Relaxed structures from a DFT study of Bi on Si's site next to interstitial C in Si (Fd-3m)

They can include metastable forms and reference structures, such as a clean host or a free molecule. Learned potentials proposed many of the starting structures, and made any amorphous part.

A periodic cell (BiCSi255, charge +1), relaxed in r2SCAN:
257
Lattice="-10.8885 10.8885 10.8885 10.8885 -10.8885 10.8885 10.8885 10.8885 -10.8885" pbc="T T T"
Si 10.918 8.212 -8.169
Si 9.509 12.239 -6.803
Si 9.648 6.958 -6.652
Si 6.924 9.612 -6.576
Si 10.914 5.44 -5.399
Si 8.161 13.612 -5.438
Si 5.413 5.378 -5.265
Si 8.232 8.197 -5.265
Si 5.429 10.936 -5.343
Si 9.52 4.09 -4.06
Si 14.966 4.114 -4.113
Si 12.269 6.817 -4.052
Si 4.036 4.023 -3.975
Si 6.815 6.795 -4.004
Si 4.078 9.532 -4.024
Si 9.587 9.574 -3.975
Si 6.816 12.288 -4.027
Si 5.443 2.686 -2.666
Si 10.889 2.721 -2.717
Si 2.692 5.44 -2.669
Si 8.177 5.433 -2.668
Si 13.623 5.444 -2.709
Si 5.441 8.169 -2.675
Si 10.924 8.167 -2.666
Si 2.709 10.901 -2.689
Si 8.17 10.918 -2.669
Si 5.439 13.636 -2.69
Si 9.526 1.361 -1.356
Si 12.249 4.084 -1.356
Si 17.688 4.08 -1.367
Si 4.079 17.693 -1.364
Si 4.072 1.335 -1.328
Si 1.336 4.075 -1.33
Si 6.802 4.07 -1.327
Si 4.074 6.801 -1.331
Si 9.54 6.808 -1.327
Si 1.35 9.529 -1.341
Si 6.809 9.536 -1.331
Si 4.081 12.26 -1.341
Si 5.445 -0.015 0.016
Si 2.712 2.715 0.014
Si 8.172 2.711 0.016
Si 13.616 2.717 -0.01
Si 19.044 2.711 -0.001
Si 5.441 5.44 0.02
Si 10.899 5.438 0.016
Si 16.334 5.439 0
Si 2.712 8.169 0.018
Si 8.17 8.169 0.02
Si 5.441 10.898 0.018
Si 2.717 13.624 0.007
Si 2.717 19.058 -0.007
Si 20.395 -1.361 1.362
Si 12.31 1.3 1.354
Si 1.347 1.354 1.365
Si 6.808 1.351 1.37
Si 17.667 1.351 1.35
Si 4.076 4.077 1.371
Si 9.554 4.056 1.369
Si 14.972 4.075 1.358
Si 1.349 6.803 1.369
Si 6.812 6.798 1.371
Si 12.259 6.802 1.37
Si 4.077 9.533 1.369
Si 9.534 9.534 1.371
Si 1.348 12.262 1.359
Si 6.807 12.261 1.369
Si 4.081 14.983 1.363
Si 1.359 17.7 1.361
Si 5.445 -2.719 2.719
Si 10.893 -2.721 2.723
Si 13.714 -0.104 2.685
Si 2.729 0.01 2.718
Si 8.174 -0.009 2.723
Si 19.024 -0.012 2.722
Si -0.017 2.712 2.723
Si 5.448 2.72 2.722
Si 10.932 2.678 2.711
Si 16.331 2.716 2.723
Si 2.712 5.44 2.723
Si 8.183 5.427 2.72
Si 13.619 5.436 2.723
Si -0.013 8.168 2.722
Si 5.444 8.166 2.722
Si 10.89 8.162 2.722
Si 2.711 10.899 2.721
Si 8.17 10.898 2.723
Si -0.017 13.627 2.729
Si 5.442 13.623 2.722
Si 2.722 16.346 2.721
Si 16.371 -2.761 3.328
Si 4.082 -4.067 4.079
Si 9.531 -4.078 4.086
Si 6.809 -1.368 4.079
Si 12.282 -1.38 4.074
Si 1.381 -1.333 4.096
Si 9.547 1.345 4.075
Si 14.99 1.328 4.074
Si 4.088 1.362 4.078
Si 1.347 4.075 4.076
Si 6.813 4.077 4.076
Si 12.265 4.063 4.075
Si 17.688 4.079 4.086
Si -1.38 6.804 4.072
Si 4.077 6.805 4.075
Si 9.533 6.797 4.076
Si 1.349 9.534 4.074
Si 6.805 9.533 4.075
Si 12.248 9.522 4.078
Si -1.381 12.254 4.076
Si 4.076 12.261 4.074
Si 1.356 14.991 4.076
Si -4.237 14.851 4.237
Si 14.886 -4.202 4.312
Si 5.445 -5.423 5.429
Si 8.168 -2.724 5.445
Si 5.443 -0.011 5.431
Si 10.911 -0.014 5.436
Si 2.715 2.716 5.429
Si 8.178 2.71 5.427
Si 13.624 2.699 5.435
Si -5.443 5.442 5.445
Si -0.022 5.44 5.422
Si 5.444 5.441 5.427
Si 10.901 5.432 5.427
Si -2.744 8.165 5.429
Si 2.713 8.171 5.427
Si 8.169 8.166 5.427
Si -0.013 10.896 5.433
Si 5.439 10.897 5.427
Si 2.714 13.623 5.433
Si 10.886 -5.439 5.45
Si 2.724 -2.715 5.452
Si 13.562 -2.707 5.546
Si -0.002 0.009 5.456
Si -5.452 10.886 5.452
Si -2.718 13.585 5.489
Si 9.524 -6.802 6.806
Si 6.805 -4.079 6.807
Si 4.086 -1.355 6.81
Si 9.536 -1.367 6.797
Si 6.81 1.345 6.777
Si 1.362 1.37 6.81
Si 12.255 1.355 6.804
Si -1.365 4.086 6.806
Si 4.077 4.077 6.775
Si 9.534 4.076 6.783
Si 14.977 4.074 6.797
Si -4.088 6.805 6.807
Si 1.332 6.808 6.763
Si 6.8 6.81 6.781
Si 12.265 6.8 6.777
Si -6.812 9.524 6.81
Si -1.392 9.532 6.775
Si 4.073 9.537 6.781
Si 9.533 9.533 6.775
Si -4.096 12.23 6.836
Si 1.348 12.262 6.785
Si 6.802 12.278 6.763
Si 12.21 -4.094 6.862
Si 8.165 -0.009 8.148
Si 5.437 2.699 8.12
Si 2.686 5.435 8.101
Si 8.168 5.442 8.124
Si 13.619 5.445 8.148
Si -0.04 8.165 8.113
Si 5.436 8.174 8.133
Si 10.911 8.173 8.12
Si 2.709 10.901 8.133
Si 8.175 10.924 8.101
Si 5.445 13.65 8.113
Si 10.882 -8.164 8.17
Si 8.163 -5.443 8.169
Si 5.444 -2.72 8.169
Si 10.862 -2.717 8.199
Si 2.722 0.006 8.171
Si -0.003 2.728 8.17
Si 10.888 2.722 8.155
Si -2.724 5.447 8.169
Si -5.447 8.166 8.168
Si -8.173 10.888 8.171
Si -2.723 10.876 8.18
Si 4.02 6.803 9.441
Si 1.299 9.542 9.446
Si 6.807 9.59 9.441
Si 4.068 12.311 9.446
Si 4.091 -4.082 9.536
Si 9.508 -4.086 9.546
Si 6.806 -1.358 9.524
Si 9.528 1.348 9.505
Si 4.086 1.372 9.523
Si -4.081 4.102 9.546
Si 1.362 4.094 9.518
Si 6.806 4.057 9.453
Si 12.262 4.082 9.505
Si -1.358 6.81 9.522
Si 9.553 6.804 9.453
Si -4.085 9.519 9.536
Si 12.238 9.524 9.523
Si 9.516 12.248 9.518
Si 1.387 -1.351 9.56
Si -1.353 1.386 9.559
Si 5.372 5.379 10.747
Si 8.231 8.238 10.747
Si 8.139 2.701 10.843
Si 10.909 5.472 10.843
Si 2.636 8.174 10.776
Si 5.436 10.974 10.776
Si 10.868 -5.447 10.907
Si 2.737 -2.724 10.904
Si 8.152 -2.72 10.896
Si 0.007 0.009 10.903
Si 5.441 0.005 10.882
Si 10.874 0.005 10.896
Si -2.72 2.742 10.907
Si 2.723 2.736 10.885
Si -5.447 5.458 10.896
Si 0.01 5.454 10.888
Si -2.717 8.165 10.889
Si 0.004 10.883 10.879
Si 10.874 10.887 10.885
Si 6.483 7.128 11.773
Si 4.112 9.498 11.988
Si 9.578 4.032 12.125
Si 6.798 1.363 12.25
Si 1.37 6.832 12.239
Si -1.354 9.526 12.246
Si 9.508 -6.814 12.254
Si 6.797 -4.086 12.25
Si 4.09 -1.357 12.253
Si 9.515 -1.359 12.252
Si 1.368 1.374 12.253
Si -1.353 4.102 12.254
Si 4.083 4.104 12.251
Si -4.081 6.814 12.25
Si -6.81 9.52 12.253
C 5.341 8.27 12.491
Si 8.152 -5.449 13.608
Si 5.441 -2.723 13.607
Si 2.712 -0.008 13.607
Si 8.152 0 13.61
Si 0.01 2.738 13.611
Si 5.398 2.692 13.608
Si -2.718 5.458 13.608
Si 2.734 5.475 13.61
Bi 7.969 5.641 13.568
Si 4.089 -4.087 14.967
Si 6.788 -1.36 14.968
Si 4.054 1.341 14.984
Si -1.354 1.375 14.964
Si -4.083 4.102 14.96
Si 1.371 4.101 14.974
Si 2.732 -2.722 16.319
Si 0.005 0.006 16.318
Si -2.718 2.743 16.31
Si 2.713 2.723 16.344
Si 1.351 1.36 17.698
